Computed values

ZrTi₂Mo (P4/mmm), vanadium replacing Ti, 1 in 16 / PET-OMat-S (machine-learned potential) / energy of substitution: 0.15 eV
Sc₄C₂Bi (R-3m), Cd_Bi, 1 in 4 / DFT (r2SCAN) / energy of substitution: 0.67 eV
Sc₄AgZnGa₂ (R-3m), Ti_Sc (8-fold site), 1 in 16 / DFT-PBEsol / energy of substitution: 0.72 eV
ordered Cd₀.₅Zn₀.₅O (Cmmm), Sb_Cd, 1 in 8 / vdW-DF-C09 (remark: doubtful: it includes the strain energy of another functional's geometry) / energy of substitution: 0.83 eV
InGa3N3As (Cm), P substituting for N (next to 3 Ga and 1 In), 1 in 12 / rMS-RPBEl (remark: doubtful: it includes the strain energy of another functional's geometry) / energy of substitution: -0.60 eV
MgCd2ZnTe4 (Pm), Ag substituting for Zn, 1 in 4 / DFT-PBEsol / energy of substitution: 1.18 eV
AgIn₄AlTe₈ (P-42m), Sb_Te (next to 1 Ag and 2 In), 1 in 16 / PET-OMat-S (machine-learned potential) / energy of substitution: 0.98 eV
CdAs₂ (I4₁22), Pb_As, 1 in 16 / MACE-MPA-0 (machine-learned potential) / energy of substitution: 0.78 eV
Ti₂Ru₃Ni₂Al₃ (P4mm), Pd_Ni (next to 4 Al, 4 Ni, 2 Ru and 4 Ti), 1 in 8 / hybrid DFT (HSE06) / energy of substitution: -0.56 eV
rock-salt NbC, Cr_Nb, 1 in 16 / hybrid DFT (HSE06) (remark: doubtful) / energy of substitution: 2.14 eV
SnBiSe (P3m1), Pb substituting for Bi (next to 3 Bi and 3 Se), 1 in 8 / DFT (r2SCAN) (remark: doubtful: it includes the strain energy of another functional's geometry) / energy of substitution: 0.09 eV
Y2HfN3 (P-3m1), Sn substituting for Hf, 1 in 4 / r2SCAN+SOC / energy of substitution: 5.89 eV